First-principles data

crystal & space group & method & calculated band gap [eV] \\
\hline
Ti$_2$Ru intermetallic & P4/mmm, #123 & HSE06 hybrid DFT & 0.00 \\
zirconium tin nitride ZrSn$_5$N$_8$ & R-3m, #166 & HSE06 hybrid DFT & 1.77 \\
Ga2BP3 & Imm2 & TPSS & 0.87 \\
BaSiClF$_5$ & I4mm, #107 & HSE06 hybrid DFT & 6.85 \\